Crystal & System & Functional & Remark & Result \\
\hline
a 2-atom Ti cluster on bare TiN(111), ending in Ti & lowest form found, unreacted with the surface & r²SCAN+rVV10 & this method missed its lab check; the program warned about an electronic state; the slab's magnetism may be an artefact & binding energy per atom against isolated adatoms (positive if bound) -0.08 eV; energy to detach one atom as an isolated adatom -0.16 eV; energy per atom relative to the bulk metal 0.54 eV; binding energy per atom against free atoms (positive if bound) 4.34 eV \\
5-atom Ir nanocluster on the (101) face of α-cristobalite SiO2 carrying 2.4 Me3SiO groups/nm² and 2.4 OH groups/nm² & most stable structure located, not reacted with the substrate & rev-vdW-DF2 & the same calculation in r2SCAN+rVV10 missed its lab check; may include a change of the surface itself; an atom lies within the surface; rests on an intact structure that is metastable against reacting with the surface; a cluster reacted with the surface in this method; the flat form isn't level & binding energy per atom against isolated adatoms (positive if bound) 2.33 eV; energy to detach one atom as an isolated adatom 3.02 eV; energy per atom relative to the bulk metal 3.41 eV; binding energy per atom against free atoms (positive if bound) 4.30 eV; energy to split into adsorbed clusters of 3 and 2 atoms 3.97 eV \\
Cu_2 on bare Si(100)-p(2×2) with tilted (buckled) dimers & most stable structure located, not reacted with the substrate & rev-vdW-DF2 & the same calculation in r2SCAN+rVV10 missed its lab check; may include a change of the surface itself & binding energy per atom against isolated adatoms (positive if bound) 0.13 eV; energy to detach one atom as an isolated adatom 0.25 eV; energy per atom relative to the bulk metal 0.60 eV; binding energy per atom against free atoms (positive if bound) 3.00 eV \\
4-atom nickel cluster supported on hydroxylated α-Al2O3(0001) bearing 15.3 bridging OH per square nanometre & most stable structure located, not reacted with the substrate & HSE06+D3(BJ)//r²SCAN+rVV10 & the same calculation in r2SCAN+rVV10 missed its lab check; the program warned about an electronic state & binding energy per atom against isolated adatoms (positive if bound) 0.88 eV; binding energy per atom against free atoms (positive if bound) 1.90 eV; energy to split into adsorbed clusters of 2 and 2 atoms 0.92 eV \\